Calculated properties

Calculations on Al(CH₃)₃* → Al(CH₃)₂* + CH₃* over RhAl(110) terminated by Al and Rh, CH₃ precoverage 7.9 nm⁻² (simulation cell of 1.01 nm² in the surface plane) with optB88-vdW//rev-vdW-DF2 (remark: the same calculation in rev-vdW-DF2 missed its lab check on clean surfaces' barriers; the barrier may be too high, as the path starts above the reactants' lowest state) yield an ETS − E(separately adsorbed products) of 0.37 eV and a transition-state level on the energy profile, with the gas-phase reactant as zero of 1.18 eV.
With HSE06-D3//r²SCAN+rVV10, we obtain for AlEt3 adsorbed on bare β-Si3N4(0001) (coverage 0.67 per nm², reacted: split into Al (on N) and 3 × C2H5 (on Si), 3 Al-C bonds opened) (remark: not checked against measurements; counts from the monomer, though the vapour can be largely dimers; the surface is metastable, as it has a lower form; other products may be lower) a reactive chemisorption energy, gas-phase reference (negative = exothermic) of -8.80 eV.
Calculations on an interstitial Pt atom (Ptᵢ) in w-AlN (isotropic average, with 1e20 neutral defects per cm³) with HSE06 (partly with r²SCAN force constants) + T-matrix and Boltzmann transport (remark: the same calculation in r2SCAN missed its lab check) yield a κ_lat at 300 K with boundary scattering (L = 20 nm) of 24.2 W/(m·K), a κ_lat at 300 K with boundary scattering (L = 100 nm) of 43.3 W/(m·K) and a κ_lat at 300 K with boundary scattering (L = 1000 nm) of 58.1 W/(m·K).
Calculations on a 6-atom Ag cluster on α-cristobalite SiO2(101) with 2.4 OSiMe3 and 2.4 OH per nm² (unreacted with the surface) with rev-vdW-DF2 (remark: the same calculation in r2SCAN+rVV10 missed its lab check; may include a change of the surface itself; an atom lies within the surface; a lower flat form between the capping groups may have been missed; the flat form isn't level) yield an E(heaped or upright) − E(flat-lying) of -0.29 eV.
Calculations on Bi on La's site in rhombohedral LaAlO3 [R-3c] with r²SCAN with HSE06 band edges (remark: a charge may not be stable; a further charge may be stable) yield a q_min (lowest stable charge state) of -2 e.
With r²SCAN with a full core hole, we obtain for an O atom (neighbours Ga at 1.92 Å (which has 5 O), In at 2.11 Å (5 O), In at 2.23 Å (6 O), In at 2.40 Å (4 O); 2.73 Å from the defect) at an O vacancy (charge 0; the missing O was bonded to 2 In and 1 Ga; nearest metals Ga at 1.6 Å, In at 2.0 Å, In at 2.3 Å, In at 3.6 Å and In at 3.7 Å) in amorphous indium-gallium oxide (1:1 In:Ga) (convolved with a 1 eV broadening function, energies calibrated on the observed peak of ZnO) (remark: such values missed their lab check; a learned potential made the glass) an oxygen K-edge XAS onset (0.25 Mb cross-section threshold) of 531.68 eV, an O K-edge XAS centroid (528–548 eV) of 538.34 eV, an O K-edge XAS peak position (1st of 2 peaks) of 534.5 eV and an O K-edge XAS peak position (peak 2 of 2) of 540.2 eV.
Calculations on initially bare RuAl(110), after adsorbing 4.0 O per nm² (1.00 nm² cell) with r²SCAN+rVV10 (remark: a rebuilt layer, which a real surface needn't reach; r2SCAN+rVV10's magnetism here may be an artefact) yield a mean Bader charge per added oxygen atom bonded to 3 Al of -1.81 e and a mean O-Al bond length for added O bonded to 3 Al of 1.840 Å.
With r²SCAN ΔSCF on r²SCAN+rVV10 geometries, we obtain for a Ta atom (bonded to 5 N) of intact adsorbed Ta(NMe2)5 on bare, unpassivated (001) surface of the C54 polymorph of TiSi₂ (adsorbed at a surface density of 0.64 × 10¹⁴ per cm²) (remark: not checked against measurements; the thin slab distorts; the surface is metastable, as it has a lower form; at best metastable, as a reacted form is lower; less sure for a transition metal in a compound) an initial-state part of the Ta 4f7/2 shift (relative to Ta bonded to 5 N in gaseous Ta(NMe2)5, after adding the adsorbate-free surface's work function) of 1.08 eV.
With PBEsol ΔSCF on r²SCAN+rVV10 geometries, we obtain for a Si atom (in C4H12NSi; bonded to 2 H and N, and to N of the surface) of the adsorbed product of the step SiH2(NEt2)2 → SiH2(NEt2)* + NEt2* on pristine TiN(100) (adsorbed at a surface density of 0.86 × 10¹⁴ per cm²) (remark: its lab check passed, but had no case like this; the program warned about the relaxation's electronic state; the product may have lower forms; the hole is probably overscreened in this small cell) a Si 2p3/2 binding energy (referenced to the Fermi level, calibrated to one measured line) of 101.84 eV.
Calculations on substitutional Hg on the Si site (Hg_Si) in zinc-blende Si₀.₅Ge₀.₅ [F4̄3m, no. 216] (an ordered alloy, charge 0, spin 1, about C3v symmetry, nucleus: Hg with 4 Ge at 2.49 to 2.59 Å, part of the defect, 2.59 Å from the atom with the most spin) with HSE06 (remark: the ground state is unsure; the isotropic part lacks core polarization) yield a smallest principal ¹⁹⁹Hg hyperfine interaction constant by absolute value of -371 MHz, a Hg-199 hyperfine principal value with the intermediate modulus of -371 MHz and a largest-magnitude principal value of the ¹⁹⁹Hg hyperfine tensor of -581 MHz.
With PBEsol on HSE06 geometries, we obtain for a pair made of substitutional Ca on the Ga site and substitutional Ge on the Ga site (Ca_Ga–Ge_Ga) in beta-Ga₂O₃ [C2/m, no. 12] (charge +1, spin 1/2, on the Ga site with 4 O at a mean 1.84 Å and the Ga site with 6 O at a mean 2.00 Å, about C1 symmetry, nucleus: O with 3 Ga at 1.84 to 1.96 Å, 2.81 Å from the atom with the most spin) a ¹⁷O isotropic hyperfine coupling constant of -10.1 MHz, a ¹⁷O anisotropic hfi parameter (A∥ − a)/2 of -16.4 MHz, a ¹⁷O quadrupole coupling constant of 3.34 MHz and a Voronoi spin population of the atom of 0.104 electrons.
With ωB97M(2) with measured sublimation enthalpies, we obtain for the reaction Pt(CH3)2(cod)(g) + 29 H2O2(g) → Pt(s) + 10 CO2(g) + 38 H2O(g) (cod: 1,5-cyclooctadiene) (remark: the same calculation in ωB97M-V missed its lab check) a ΔrH(298 K) of -96.54 eV.